DFT results

perovskite (CaTiO$_3$)_8 cell with Zn occupying 1 and Ta occupying 2 of the Ti positions, lowest-energy configuration found, zero stress, space group P1, pseudocubic axes with a ≤ b ≤ c by PBEsol on r²SCAN+rVV10 geometries (remark: not checked against measurements) → a-axis Born effective charge averaged over the Ca atoms 2.42 e, mean Born charge of calcium in the b direction 2.48 e, site-averaged BEC of Ca along c 2.46 e, a-axis Born effective charge averaged over the Ti atoms 6.73 e, mean Born charge of titanium in the b direction 6.65 e, site-averaged BEC of Ti along c 6.05 e